{"formula": "beta-Ga2O3", "case": "Ca_Ga–Si_Ga pair, charge +1, spin 1/2, on the Ga site with 4 O at a mean 1.84 Å and the Ga site with 6 O at a mean 2.00 Å, about C1 symmetry, nucleus: Ga with 4 O at 1.81 to 1.91 Å, 1.91 Å from the atom with the most spin", "xc": "r2SCAN on HSE06 geometries", "e²qQ/h for ⁶⁹Ga [MHz]": 33.6, "Voronoi spin population of the atom [electrons]": -0.006}
{"formula": "wurtzite GaN", "sg": "P63mc", "case": "interstitial Pt, charge +3, spin 1/2, about C1 symmetry, nucleus: Ga with 4 N at 1.82 to 2.22 Å, 1 Pt at 2.40 Å and 2 Ga at 2.63 to 2.73 Å, 2.4 Å from the atom with the most spin", "xc": "HSE06 hybrid DFT", "remark": "this charge is never the stable one", "e²qQ/h for ⁶⁹Ga [MHz]": -59.2, "asymmetry parameter of the electric-field-gradient (EFG) tensor": 0.62, "Voronoi spin population of the atom [electrons]": -0.006, "site-projected net spin of s character (PAW sphere) [electrons]": -0.004, "PAW-sphere p spin population of the atom [electrons]": -0.003, "atomic d spin population ρ_d (PAW sphere) [electrons]": 0.002}